Calculated properties

ScPt₂Ag (space group I4/mmm), Sc-site Zr (Zr_Sc), site fraction 1/8 by hybrid DFT (HSE06) -> substitution energy 0.11 eV
Cr3Al4 (space group I4/mmm), (100) surface, 6.0 Å film by DFT (r2SCAN) (remark: doubtful: the cells may be in different spin or electronic states, so their differences needn't come from the stated change) -> density of states N(E) averaged over approximately EF ± 0.2 eV 0.640 states/eV per atom, spin polarisation near the Fermi level -0.70 %
In₄Ga₂As₃Sb₃ (space group Pm), neutral Ga-on-Sb antisite defect (Ga_Sb) (next to 4 In), vs. pure elements, 24 atoms/cell by PET-MAD-S 1.6 (machine-learned potential) -> ΔEf 1.15 eV
PbSn3Se4 (space group Cmmm) by DFT (r2SCAN) -> computed gap between the highest occupied and lowest unoccupied levels 0.000 eV
Zr₂ZnGa₃ (space group R3̄m) by M06-SX -> density of states N(E) averaged over approximately EF ± 0.4 eV 0.307 states/eV per atom
Y₄In₂O (space group I4/mmm) by HSE12 -> density of states N(E) averaged over approximately EF ± 0.4 eV 0.269 states/eV per atom
Ru₃CoRh₂Al₆ (space group Cmmm), Co-site Ir (Ir_Co), site fraction 1/4 by DFT (PBEsol) (remark: doubtful: it relaxed to a cell whose proportions differ from the given one's by over 8%) -> substitution energy -0.89 eV
Ba₂YB₂O₆Cl (space group P2₁/m), Y-site Lu (Lu_Y), site fraction 1/4 by rVV10 (remark: doubtful: it includes the strain energy of another functional's geometry) -> substitution energy 0.28 eV
PbSe₂ (space group Pa3̄), Se-site Cl (Cl_Se), site fraction 1/16 by DFT (r2SCAN) -> substitution energy -0.96 eV
FeRh₅Ga₄ (space group P4/mmm) by HSEsol -> density of states N(E) averaged over approximately EF ± 0.2 eV 0.261 states/eV per atom, spin polarisation near the Fermi level -18.23 %, largest local spin magnetic moment μ_spin 3.695 μ_B
(100) W₂Mo₉ surface (space group C2/m), 9.6 Å thick film by DFT (r2SCAN) -> computed band-gap energy 0.00 eV
NiSiO₃ (space group C2/c), neutral vacant Ni site (Va_Ni) (4-fold site), 40 atoms/cell by DFT (r2SCAN) (remark: doubtful: two programs disagree under PBEsol) -> net μ_spin per cell 16 μ_B
MoWSi₆C₈ (space group Amm2) by DFT (r2SCAN) (remark: doubtful: the cells may be in different spin or electronic states, so their differences needn't come from the stated change) -> formation energy from the elements 0.16 eV atom⁻¹
PtSe₂Br₂, neutral Se-on-Br antisite defect (Se_Br) in a sheet, vs. pure elements, 20 atoms/cell by r2SCAN+rVV10 (remark: doubtful: it includes the strain energy of another functional's geometry) -> ΔEf 1.57 eV
Ba₅Bi₂O₂ (space group C2/m) by DFT (r2SCAN) -> a 14.28 Å, unit-cell parameter b 5.618 Å, lattice constant c 8.158 Å
Sc₃Cu₂Zn (space group P3̄m1), neutral O interstitial (Oᵢ), 36 atoms/cell by DFT (r2SCAN) -> density of states N(E) averaged over approximately EF ± 0.4 eV 0.712 states/eV per atom
(010) Na₂CrF₄ surface (space group P2₁/c), 4.7 Å thick film by DFT (PBEsol) -> net magnetic moment μ 0.57 Bohr magnetons per atom
NiSi (space group Pmmn), Au substituting for Si, 1 in 16 by optB88-vdW -> density of states N(E) averaged over approximately EF ± 0.4 eV 0.234 states/eV per atom
Pb₅ZnS₅Te (space group Cm), S-site Cl (Cl_S) (site 1 of 5), site fraction 1/10 by DFT (r2SCAN) -> a 24.10 Å, unit-cell parameter b 4.204 Å, lattice constant c 6.889 Å, avg. dopant–NN distance (5 neighbors) 3.100 Å, change in average atomic volume 0.238 %
(0001) Sr₄Pt₂Au surface (space group R3̄m), 8.5 Å thick film by DFT (r2SCAN) -> average distance from each atom to its closest neighbor 3.181 Å, slab thickness between the outermost nuclei 6.586 Å, closest atom–atom distance 3.137 Å
Mo12Co3Ir (space group Fm-3) by DFT (PBEsol) -> formation energy from the elements 0.02 eV atom⁻¹
Hf₃Zr₅Au₈In₄ (space group Amm2) by hybrid DFT (HSE06) -> computed band-gap energy 0.00 eV
(101̄0) MgRh₂ surface (space group P6₃/mmc), 8.8 Å thick film by r2SCAN+rVV10 -> computed band-gap energy 0.00 eV
Ti5Ru6Sb (space group Immm), (001) surface, 13.0 Å film by DFT (PBEsol) -> γ_surf 2.99 J m⁻²